Compound & Symmetry & System & Method & Remark & Result \\
\hline
trigonal CGa2O & P3m1, trigonal & neutral V(Ga) (next to 3 C and 1 O), simulation box of 36 atoms & DFT (PBE) & doubtful: the average over energy may be far from the value at the Fermi level itself, and can even change the other way & density of electronic states g(E) within roughly 0.4 eV on either side of the Fermi level 0.125 states/eV per atom \\
cubic Co3NiSi8 & Pm-3m, cubic & - & SCAN & - & density of electronic states g(E) within roughly 0.4 eV on either side of the Fermi level 0.238 states/eV per atom \\
orthorhombic Ag2Al2Cu & Immm, orthorhombic & neutral V(Cu), simulation box of 35 atoms & r2SCAN meta-GGA & - & density of electronic states g(E) within roughly 0.4 eV on either side of the Fermi level 0.302 states/eV per atom \\
tetragonal CoNiSi4 & P4/mmm, tetragonal & - & SCAN & - & density of electronic states g(E) within roughly 0.4 eV on either side of the Fermi level 0.181 states/eV per atom \\
hexagonal Co5Fe & P-6m2, hexagonal & - & RPBE & - & density of electronic states g(E) within roughly 0.4 eV on either side of the Fermi level 1.053 states/eV per atom; spin polarization around the Fermi energy -67.03 %; maximum local spin moment 2.567 μ_B \\
(100)-oriented bct tin surface & I4/mmm, tetragonal & film thickness 9.9 Å & LDA (VWN) & - & density of electronic states g(E) within roughly 0.4 eV on either side of the Fermi level 0.565 states/eV per atom \\
HfTa2ZrSi4 & Pmm2 & under +2% of biaxial strain in the (001) plane ({10-10} on the underlying hexagonal axes) & DFT (PBEsol) & - & density of electronic states g(E) within roughly 0.4 eV on either side of the Fermi level 0.464 states/eV per atom \\
orthorhombic B4Fe3Ni & Imm2, orthorhombic & - & DFT-LDA & - & density of electronic states g(E) within roughly 0.4 eV on either side of the Fermi level 0.585 states/eV per atom; spin polarization around the Fermi energy -52.05 %; maximum local spin moment 1.454 μ_B \\
trigonal AlGa5N5P & P3m1, trigonal & O(N) (site 1 of 5), 6.67% O substitution & DFT (PBE) & - & density of electronic states g(E) within roughly 0.4 eV on either side of the Fermi level 0.101 states/eV per atom \\
oP10-chromium tetraboride & - & S(B) (4-fold site), 12.5% S substitution & r2SCAN meta-GGA & - & density of electronic states g(E) within roughly 0.4 eV on either side of the Fermi level 0.292 states/eV per atom \\
orthorhombic Al9NbTaTi & Fmm2, orthorhombic & In(Al) (next to 8 Al, 2 Ta and 2 Ti), 3.7% In substitution & r2SCAN meta-GGA & - & density of electronic states g(E) within roughly 0.4 eV on either side of the Fermi level 0.257 states/eV per atom \\
rhombohedral ordered Hf0.4Ti0.6C & R-3m, rhombohedral & - & DFT-LDA & - & density of electronic states g(E) within roughly 0.4 eV on either side of the Fermi level 0.171 states/eV per atom \\
α-stannous oxide & P4/nmm, tetragonal & F(O), on 1 of 16 sublattice sites & DFT-LDA & - & density of electronic states g(E) within roughly 0.4 eV on either side of the Fermi level 0.079 states/eV per atom \\
C15 Al2Ca & - & neutral O(i), simulation box of 24 atoms & DFT (PBEsol) & - & density of electronic states g(E) within roughly 0.4 eV on either side of the Fermi level 0.474 states/eV per atom \\
tetragonal Ge2IrNi3Si2 & I4mm, tetragonal & - & r2SCAN meta-GGA & - & density of electronic states g(E) within roughly 0.4 eV on either side of the Fermi level 0.224 states/eV per atom \\
hexagonal MoS4Ti & P-6m2, hexagonal & neutral S(Mo), simulation box of 24 atoms & GFN1-xTB (tight binding) & doubtful: it relaxed to a cell whose proportions differ from the given one's by over 8% & density of electronic states g(E) within roughly 0.4 eV on either side of the Fermi level 0.516 states/eV per atom \\